## Cs₃BrCl₂ [Cmcm]
PBEsol results
vL (polycrystal): 2.436 km s⁻¹
isotropic aggregate VS: 1.273 km s⁻¹
Debye characteristic temperature from elastic data: 121.3 K

## Rb₂K₂SeS [Pmn2₁]
PBEsol results
vL (polycrystal): 3.235 km s⁻¹
isotropic aggregate VS: 1.773 km s⁻¹
Debye characteristic temperature from elastic data: 183.0 K

## Pb₆HfO₈ [Fm3̄m]
SevenNet-0 (machine-learned potential) results
vL (polycrystal): 3.649 km s⁻¹
isotropic aggregate VS: 1.865 km s⁻¹
Debye characteristic temperature from elastic data: 234.8 K

## LiAlC [F-43m]
PET-OMat-S+D3(BJ) (machine-learned potential) results
vL (polycrystal): 10.96 km s⁻¹
isotropic aggregate VS: 7.115 km s⁻¹
Debye characteristic temperature from elastic data: 1096 K

## BaZnGa [Imm2]
PBEsol results
vL (polycrystal): 3.001 km s⁻¹
isotropic aggregate VS: 1.698 km s⁻¹
Debye characteristic temperature from elastic data: 193.4 K

## Mn2FeIn [P4/mmm]
PBEsol results
vL (polycrystal): 4.758 km s⁻¹
isotropic aggregate VS: 2.675 km s⁻¹
Debye characteristic temperature from elastic data: 371.6 K

## Cs₄Zn₂SnSi [Amm2]
PBEsol results
vL (polycrystal): 2.153 km s⁻¹
isotropic aggregate VS: 1.063 km s⁻¹
Debye characteristic temperature from elastic data: 105.0 K

## Ca₃MgCdAl [I4/mmm]
PBEsol results
vL (polycrystal): 4.592 km s⁻¹
isotropic aggregate VS: 2.675 km s⁻¹
Debye characteristic temperature from elastic data: 294.6 K

## Y₂CuPd [Fm3̄m]
PET-MAD-S 1.6 (machine-learned potential) results
vL (polycrystal): 4.203 km s⁻¹
isotropic aggregate VS: 2.166 km s⁻¹
Debye characteristic temperature from elastic data: 261.4 K

## Ti₂TaCN₂ [Imm2]
PBEsol results
vL (polycrystal): 8.049 km s⁻¹
isotropic aggregate VS: 4.770 km s⁻¹
Debye characteristic temperature from elastic data: 732.1 K

## NaAg₃ZrSe₄ [P4̄3m]
PET-OMAD-S (machine-learned potential) results
vL (polycrystal): 2.954 km s⁻¹
isotropic aggregate VS: 1.271 km s⁻¹
Debye characteristic temperature from elastic data: 142.8 K

## Ba₂Sc₂Ag₂Te₅Se [Amm2]
PBEsol results
vL (polycrystal): 3.498 km s⁻¹
isotropic aggregate VS: 1.964 km s⁻¹
Debye characteristic temperature from elastic data: 213.4 K

## Co₇Ag [Fm3̄m]
EAM (force field) results
vL (polycrystal): 5.076 km s⁻¹
isotropic aggregate VS: 2.443 km s⁻¹
Debye characteristic temperature from elastic data: 356.5 K

## W2MoC2Si [Cm]
PBEsol results
vL (polycrystal): 6.545 km s⁻¹
isotropic aggregate VS: 3.683 km s⁻¹
Debye characteristic temperature from elastic data: 536.2 K

## Ca₂AlAsO₆ [Fm3̄m]
MACE-MPA-0 (machine-learned potential) results
vL (polycrystal): 8.551 km s⁻¹
isotropic aggregate VS: 5.210 km s⁻¹
Debye characteristic temperature from elastic data: 782.9 K

## SrAu₅ [F4̄3m]
PET-MAD-S 1.6 (machine-learned potential) results
vL (polycrystal): 3.046 km s⁻¹
isotropic aggregate VS: 1.309 km s⁻¹
Debye characteristic temperature from elastic data: 160.5 K

## La2ZnCd3 [P-6m2]
HSE06 results
vL (polycrystal): 3.317 km s⁻¹
isotropic aggregate VS: 1.844 km s⁻¹
Debye characteristic temperature from elastic data: 205.6 K

## La₃ScS [Pm3̄m]
HSE06 results
vL (polycrystal): 4.266 km s⁻¹
isotropic aggregate VS: 2.412 km s⁻¹
Debye characteristic temperature from elastic data: 245.2 K

## In₃P₂As [C2/m]
PBEsol results
vL (polycrystal): 4.347 km s⁻¹
isotropic aggregate VS: 2.401 km s⁻¹
Debye characteristic temperature from elastic data: 267.1 K

## In₃SnPb₂Sb₃ [R3]
PBEsol results
vL (polycrystal): 2.891 km s⁻¹
isotropic aggregate VS: 1.520 km s⁻¹
Debye characteristic temperature from elastic data: 164.2 K

## ordered In₀.₄Ga₀.₆N [Imm2]
PBEsol results
vL (polycrystal): 6.383 km s⁻¹
isotropic aggregate VS: 3.472 km s⁻¹
Debye characteristic temperature from elastic data: 491.8 K

## V₃SnN [Pm3̄m]
PET-MAD-S 1.6 (machine-learned potential) results
vL (polycrystal): 6.138 km s⁻¹
isotropic aggregate VS: 2.842 km s⁻¹
Debye characteristic temperature from elastic data: 406.8 K

## Ta₄W₄CuRu [Cmmm]
PBEsol results
vL (polycrystal): 4.820 km s⁻¹
isotropic aggregate VS: 2.401 km s⁻¹
Debye characteristic temperature from elastic data: 318.9 K

## TiPdNiIn [F4̄3m]
MACE-MPA-0 (machine-learned potential) results
vL (polycrystal): 4.354 km s⁻¹
isotropic aggregate VS: 1.694 km s⁻¹
Debye characteristic temperature from elastic data: 228.3 K